Computed values

gaseous SnCl2(AsH3), name: (arsine)dichlorotin by binary-encounter-Bethe (BEB) theory on G0W0 levels//ωB97X-D3(BJ) (remark: not checked against measurements) => electron-impact ionization rate coefficient (Maxwellian electrons, kT = 2 eV) 6.4e-16 m³/s, electron-impact ionization rate coefficient (Maxwellian electrons, kT = 3 eV) 5e-15 m³/s, electron-impact ionization rate coefficient (Maxwellian electrons, kT = 5 eV) 3e-14 m³/s, electron-impact ionization rate coefficient (Maxwellian electrons, kT = 10 eV) 1.4e-13 m³/s
gaseous AlHMe2, name: hydridodimethylaluminium (DMAH) by binary-encounter-Bethe (BEB) theory on G0W0 levels//ωB97X-D3(BJ) (remark: not checked against measurements) => electron-impact ionization rate coefficient (Maxwellian electrons, kT = 2 eV) 2.5e-16 m³/s, electron-impact ionization rate coefficient (Maxwellian electrons, kT = 3 eV) 2.2e-15 m³/s, electron-impact ionization rate coefficient (Maxwellian electrons, kT = 5 eV) 1.5e-14 m³/s, electron-impact ionization rate coefficient (Maxwellian electrons, kT = 10 eV) 7.7e-14 m³/s
gaseous IrO2H, name: hydridodioxoiridium by binary-encounter-Bethe (BEB) theory on G0W0 levels//ωB97X-D3(BJ) (remark: not checked against measurements) => electron-impact ionization rate coefficient (Maxwellian electrons, kT = 2 eV) 1.2e-16 m³/s, electron-impact ionization rate coefficient (Maxwellian electrons, kT = 3 eV) 1.2e-15 m³/s, electron-impact ionization rate coefficient (Maxwellian electrons, kT = 5 eV) 8.9e-15 m³/s, electron-impact ionization rate coefficient (Maxwellian electrons, kT = 10 eV) 5.2e-14 m³/s
gaseous NbO(NH2), name: amidooxoniobium by binary-encounter-Bethe (BEB) theory on G0W0 levels//ωB97X-D3(BJ) (remark: not checked against measurements) => electron-impact ionization rate coefficient (Maxwellian electrons, kT = 2 eV) 8.8e-16 m³/s, electron-impact ionization rate coefficient (Maxwellian electrons, kT = 3 eV) 4.7e-15 m³/s, electron-impact ionization rate coefficient (Maxwellian electrons, kT = 5 eV) 2.2e-14 m³/s, electron-impact ionization rate coefficient (Maxwellian electrons, kT = 10 eV) 8.7e-14 m³/s
gaseous SiMe3, name: trimethylsilyl radical by binary-encounter-Bethe (BEB) theory on G0W0 levels//ωB97X-D3(BJ) (remark: not checked against measurements) => electron-impact ionization rate coefficient (Maxwellian electrons, kT = 2 eV) 6e-16 m³/s, electron-impact ionization rate coefficient (Maxwellian electrons, kT = 3 eV) 3.8e-15 m³/s, electron-impact ionization rate coefficient (Maxwellian electrons, kT = 5 eV) 2.1e-14 m³/s, electron-impact ionization rate coefficient (Maxwellian electrons, kT = 10 eV) 1e-13 m³/s
gaseous HNO3, name: nitric acid by binary-encounter-Bethe (BEB) theory on G0W0 levels//ωB97X-D3(BJ) (remark: not checked against measurements) => electron-impact ionization rate coefficient (Maxwellian electrons, kT = 2 eV) 4e-17 m³/s, electron-impact ionization rate coefficient (Maxwellian electrons, kT = 3 eV) 4.9e-16 m³/s, electron-impact ionization rate coefficient (Maxwellian electrons, kT = 5 eV) 4.5e-15 m³/s, electron-impact ionization rate coefficient (Maxwellian electrons, kT = 10 eV) 3e-14 m³/s
gaseous InMe2(tBu), name: (tert-butyl)dimethylindium by binary-encounter-Bethe (BEB) theory on G0W0 levels//ωB97X-D3(BJ) (remark: not checked against measurements) => electron-impact ionization rate coefficient (Maxwellian electrons, kT = 2 eV) 7.7e-16 m³/s, electron-impact ionization rate coefficient (Maxwellian electrons, kT = 3 eV) 5.5e-15 m³/s, electron-impact ionization rate coefficient (Maxwellian electrons, kT = 5 eV) 3.4e-14 m³/s, electron-impact ionization rate coefficient (Maxwellian electrons, kT = 10 eV) 1.7e-13 m³/s
gaseous GeH2(SiH3), name: dihydrido(silyl)germanium by binary-encounter-Bethe (BEB) theory on G0W0 levels//ωB97X-D3(BJ) (remark: not checked against measurements) => electron-impact ionization rate coefficient (Maxwellian electrons, kT = 2 eV) 4.8e-16 m³/s, electron-impact ionization rate coefficient (Maxwellian electrons, kT = 3 eV) 3.3e-15 m³/s, electron-impact ionization rate coefficient (Maxwellian electrons, kT = 5 eV) 1.8e-14 m³/s, electron-impact ionization rate coefficient (Maxwellian electrons, kT = 10 eV) 8.3e-14 m³/s
gaseous VH2, name: vanadium dihydride by binary-encounter-Bethe (BEB) theory on G0W0 levels//ωB97X-D3(BJ) (remark: not checked against measurements) => electron-impact ionization rate coefficient (Maxwellian electrons, kT = 2 eV) 4.1e-16 m³/s, electron-impact ionization rate coefficient (Maxwellian electrons, kT = 3 eV) 2.6e-15 m³/s, electron-impact ionization rate coefficient (Maxwellian electrons, kT = 5 eV) 1.3e-14 m³/s, electron-impact ionization rate coefficient (Maxwellian electrons, kT = 10 eV) 5.4e-14 m³/s
gaseous YH2(OH), name: dihydrido(hydroxo)yttrium by binary-encounter-Bethe (BEB) theory on G0W0 levels//ωB97X-D3(BJ) (remark: not checked against measurements) => electron-impact ionization rate coefficient (Maxwellian electrons, kT = 2 eV) 5.1e-16 m³/s, electron-impact ionization rate coefficient (Maxwellian electrons, kT = 3 eV) 3.4e-15 m³/s, electron-impact ionization rate coefficient (Maxwellian electrons, kT = 5 eV) 1.8e-14 m³/s, electron-impact ionization rate coefficient (Maxwellian electrons, kT = 10 eV) 7.3e-14 m³/s
gaseous BMe2, name: dimethylboron by binary-encounter-Bethe (BEB) theory on G0W0 levels//ωB97X-D3(BJ) (remark: not checked against measurements) => electron-impact ionization rate coefficient (Maxwellian electrons, kT = 2 eV) 4.3e-16 m³/s, electron-impact ionization rate coefficient (Maxwellian electrons, kT = 3 eV) 2.5e-15 m³/s, electron-impact ionization rate coefficient (Maxwellian electrons, kT = 5 eV) 1.3e-14 m³/s, electron-impact ionization rate coefficient (Maxwellian electrons, kT = 10 eV) 6.4e-14 m³/s
gaseous HfF(NH3), name: amminefluorohafnium by binary-encounter-Bethe (BEB) theory on G0W0 levels//ωB97X-D3(BJ) (remark: not checked against measurements) => electron-impact ionization rate coefficient (Maxwellian electrons, kT = 2 eV) 4e-15 m³/s, electron-impact ionization rate coefficient (Maxwellian electrons, kT = 3 eV) 1.4e-14 m³/s, electron-impact ionization rate coefficient (Maxwellian electrons, kT = 5 eV) 4.5e-14 m³/s, electron-impact ionization rate coefficient (Maxwellian electrons, kT = 10 eV) 1.3e-13 m³/s